Calculated properties

Q: What does PET-OMAD-S+D3(BJ) (machine-learned potential) give for As$_2$Ba$_3$P (P$\bar{6}$2m, no. 189)?
A: The energy of formation is -1.06 eV/atom.

Q: What does MACE-MPA-0 (machine-learned potential) give for TaVRu2 (P4/mmm)?
A: The energy of formation is -0.27 eV/atom.

Task: estimate the r²SCAN+D3(BJ)-ATM+SOC result for As$_2$Br$_2$Hg$_3$ (P$\bar{1}$, no. 2).
Answer: energy of formation -0.36 eV/atom

Task: estimate the r²SCAN+D4 result for AuBrClINa$_4$ (P2/m, no. 10).
Answer: energy of formation -1.42 eV/atom

Q: What does rVV10 give for HfSnSSe3 (Cm) (remark: doubtful: it relaxed to a cell whose proportions differ from the given one's by over 8%)?
A: The energy of formation is -0.88 eV/atom.

Q: What does vdW-DF-cx give for VCoSi (P63mc) (remark: doubtful: it includes the strain energy of another functional's geometry)?
A: The energy of formation is -0.55 eV/atom.

Q: What does AM05 give for Al$_3$Fe$_2$Ru (P4/mmm, no. 123) (remark: doubtful: it includes the strain energy of another functional's geometry)?
A: The energy of formation is -0.42 eV/atom.

Task: estimate the r²SCAN+SOC result for TaAl2 (P4/nmm).
Answer: energy of formation 0.26 eV/atom